Compound & Space group & Method & Remark & Result \\
\hline
tetragonal KO$_4$I & I4$_1$/a & HSE06@PBE & - & theoretical band gap 4.1 eV \\
tetragonal SnHfS$_4$ & P$\bar{4}$m2 & PET-MAD-S 1.6 (machine-learned potential) & without LO-TO splitting & highest phonon wavenumber at q = 0 (without LO–TO splitting) 394 cm⁻¹ \\